{"compound": "Sr2Rh4NiSb3", "space_group": "P-4m2", "method": "mBEEF", "average DOS within approximately ±0.2 eV of the Fermi level [states/eV per atom]": 0.639, "spin polarization ratio near the Fermi energy [%]": -8.09, "largest local magnetic moment (spin contribution) [μ_B]": 0.768}
{"compound": "Ba2FePbO6", "space_group": "Fm-3m", "method": "LDA+U+SOC", "remark": "not the ground state", "average DOS within approximately ±0.2 eV of the Fermi level [states/eV per atom]": 0.143, "largest local magnetic moment (spin contribution) [μ_B]": 3.617, "magnitude of the largest atomic orbital magnetic moment [μ_B]": 0.017}
{"compound": "CaMnAsH", "space_group": "P4/nmm", "system": "5 GPa", "method": "v2-sregTM", "average DOS within approximately ±0.2 eV of the Fermi level [states/eV per atom]": 0.350, "spin polarization ratio near the Fermi energy [%]": -25.29, "largest local magnetic moment (spin contribution) [μ_B]": 1.892}
{"compound": "HfPd3Si4", "space_group": "Pm", "method": "SOGGA", "average DOS within approximately ±0.2 eV of the Fermi level [states/eV per atom]": 0.338}
{"compound": "Ta2TiSiC4", "space_group": "P3m1", "system": "+1% equibiaxial strain in (10-10)", "method": "DFT-HSE06", "average DOS within approximately ±0.2 eV of the Fermi level [states/eV per atom]": 0.391, "strain-induced change in total energy [meV per atom]": 2.334, "⟨σ∥⟩ (tension positive) [GPa]": 3.079}
{"compound": "Hf4AgIn3", "space_group": "I4/mmm", "system": "+2% equibiaxial strain in (100)", "method": "optB88-vdW", "average DOS within approximately ±0.2 eV of the Fermi level [states/eV per atom]": 0.792}
{"compound": "MoRuCo", "space_group": "P6_3/mmc", "system": "+0.75% strain applied along the [1-100] axis", "method": "DFT (LDA)", "average DOS within approximately ±0.2 eV of the Fermi level [states/eV per atom]": 0.696}
{"compound": "MgPdAu6", "space_group": "I4/mmm", "system": "-1.6% equibiaxial strain in (001)", "method": "DFT-PBEsol", "average DOS within approximately ±0.2 eV of the Fermi level [states/eV per atom]": 0.292, "⟨σ∥⟩ (tension positive) [GPa]": -2.277}
{"compound": "Zr3Se", "space_group": "Cmcm", "system": "cell parameters taken from Ti3Se", "method": "DFT-r2SCAN", "average DOS within approximately ±0.2 eV of the Fermi level [states/eV per atom]": 0.518, "Voigt–Reuss–Hill shear modulus [GPa]": 91.61, "VRH-averaged elastic modulus E [GPa]": 245.9, "Poisson's ratio νH in the Hill approximation": 0.342, "isotropic aggregate VP [km/s]": 6.518, "polycrystalline transverse sound velocity [km/s]": 3.192}
{"compound": "2H-NbSe2", "space_group": "P6_3/mmc", "system": "+1.5% strain applied along the [1-100] axis", "method": "HISS", "average DOS within approximately ±0.2 eV of the Fermi level [states/eV per atom]": 0.757}
{"compound": "LaIrGa2", "space_group": "Cmcm", "method": "DFT-HSE06", "average DOS within approximately ±0.2 eV of the Fermi level [states/eV per atom]": 0.490}
{"compound": "MgHfPt4Ga2", "space_group": "Amm2", "method": "optPBE-vdW", "average DOS within approximately ±0.2 eV of the Fermi level [states/eV per atom]": 0.310}
{"compound": "Sn2MnReO6", "space_group": "Fm-3m", "system": "cell parameters taken from Pb2MnReO6", "method": "DFT-PBEsol", "remark": "doubtful", "average DOS within approximately ±0.2 eV of the Fermi level [states/eV per atom]": 0.400, "spin polarization ratio near the Fermi energy [%]": -14.78, "largest local magnetic moment (spin contribution) [μ_B]": 3.292}
{"compound": "BaAu3Si", "space_group": "P4/nmm", "method": "PBEsol+SOC", "average DOS within approximately ±0.2 eV of the Fermi level [states/eV per atom]": 0.496}
{"compound": "Y2Ni3SnGe4", "space_group": "P-4m2", "method": "BEEF-vdW", "average DOS within approximately ±0.2 eV of the Fermi level [states/eV per atom]": 0.334}
{"compound": "LiTaPt2", "space_group": "P4/mmm", "method": "DFT-r2SCAN", "average DOS within approximately ±0.2 eV of the Fermi level [states/eV per atom]": 0.535, "Voigt–Reuss–Hill shear modulus [GPa]": 76.02, "VRH-averaged elastic modulus E [GPa]": 193.5, "second-order elastic constant C11 [GPa]": 264.2, "second-order elastic constant C12 [GPa]": 110.1, "second-order elastic constant C13 [GPa]": 101.3}
{"compound": "Cr3Si-type V3Ni", "method": "vdW-DF2", "average DOS within approximately ±0.2 eV of the Fermi level [states/eV per atom]": 1.512}
{"compound": "rutile VO2", "space_group": "P42/mnm", "system": "+0.75% shear strain between [110] and [001]", "method": "PBEsol+U", "average DOS within approximately ±0.2 eV of the Fermi level [states/eV per atom]": 0.550, "spin polarization ratio near the Fermi energy [%]": 100, "largest local magnetic moment (spin contribution) [μ_B]": 1.173}
{"compound": "V3B2", "space_group": "P4/mbm", "system": "+1.6% equibiaxial strain in (001)", "method": "DFT-PBEsol", "average DOS within approximately ±0.2 eV of the Fermi level [states/eV per atom]": 0.400, "strain-induced change in total energy [meV per atom]": 8.252, "⟨σ∥⟩ (tension positive) [GPa]": 8.550}
{"compound": "Hf2InTe4", "space_group": "P2/m", "system": "+1% uniaxial strain along [010]", "method": "DFT-HSE06", "average DOS within approximately ±0.2 eV of the Fermi level [states/eV per atom]": 0.324, "strain-induced change in total energy [meV per atom]": 0.602, "stress along the uniaxial loading direction (positive for tension) [GPa]": 0.601}
{"compound": "FeB-type MnB", "space_group": "Pnma", "method": "DFT (LDA)", "average DOS within approximately ±0.2 eV of the Fermi level [states/eV per atom]": 0.781, "spin polarization ratio near the Fermi energy [%]": 29.13, "largest local magnetic moment (spin contribution) [μ_B]": 1.588}
{"compound": "VSe", "space_group": "P6_3/mmc", "method": "DFT (LDA)", "remark": "not the ground state", "average DOS within approximately ±0.2 eV of the Fermi level [states/eV per atom]": 1.200, "average band velocity magnitude at EF [10⁵ m/s]": 2.086, "spin polarization ratio near the Fermi energy [%]": 63.47, "largest local magnetic moment (spin contribution) [μ_B]": 2.040}
{"compound": "L12 CoPt3", "system": "-1.5% strain applied along the [110] axis", "method": "PBEsol+SOC", "average DOS within approximately ±0.2 eV of the Fermi level [states/eV per atom]": 1.442, "largest local magnetic moment (spin contribution) [μ_B]": 1.905, "magnitude of the largest atomic orbital magnetic moment [μ_B]": 0.066, "expt.": "unstrained CoPt3 (Cu3Au type, Pm-3m): ordered moment = 1.64 μB (for Co, atomically ordered)"}
{"compound": "Fe2PtAl3", "space_group": "P4/mmm", "system": "+2% strain along the [100] axis, no transverse cell relaxation", "method": "DFT-HSE06", "average DOS within approximately ±0.2 eV of the Fermi level [states/eV per atom]": 0.381, "spin polarization ratio near the Fermi energy [%]": -11.46, "largest local magnetic moment (spin contribution) [μ_B]": 2.112}
{"compound": "Pd8Tl", "space_group": "I4/mmm", "system": "cell parameters taken from Pd8Al", "method": "DFT-PBEsol", "average DOS within approximately ±0.2 eV of the Fermi level [states/eV per atom]": 1.104}
{"compound": "Ni2Pd2Si", "space_group": "Cmmm", "method": "DFT-r2SCAN", "average DOS within approximately ±0.2 eV of the Fermi level [states/eV per atom]": 0.639}
{"compound": "Fe4PtMn4", "space_group": "I4/mmm", "method": "mBEEF", "average DOS within approximately ±0.2 eV of the Fermi level [states/eV per atom]": 0.532, "spin polarization ratio near the Fermi energy [%]": -41.54, "largest local magnetic moment (spin contribution) [μ_B]": 3.811}
{"compound": "V2OF5", "space_group": "C2", "system": "-1.2% biaxial strain in the (001) plane", "method": "DFT-PBEsol", "average DOS within approximately ±0.2 eV of the Fermi level [states/eV per atom]": 0.546, "spin polarization ratio near the Fermi energy [%]": 100, "strain-induced change in total energy [meV per atom]": 0.448, "⟨σ∥⟩ (tension positive) [GPa]": -0.412}
{"compound": "C", "space_group": "I4/mmm", "method": "HSE06+D3(BJ)", "average DOS within approximately ±0.2 eV of the Fermi level [states/eV per atom]": 0.305, "average band velocity magnitude at EF [10⁵ m/s]": 9.310}
{"compound": "Hf2CAs", "space_group": "P63/mmc", "method": "DFT-r2SCAN", "average DOS within approximately ±0.2 eV of the Fermi level [states/eV per atom]": 0.425}
{"compound": "Ti4HfSiN2", "space_group": "P-6m2", "method": "DFT-r2SCAN", "average DOS within approximately ±0.2 eV of the Fermi level [states/eV per atom]": 0.608}
{"compound": "Nb6NiPt", "space_group": "Pm-3", "method": "r²SCAN+rVV10", "average DOS within approximately ±0.2 eV of the Fermi level [states/eV per atom]": 1.092}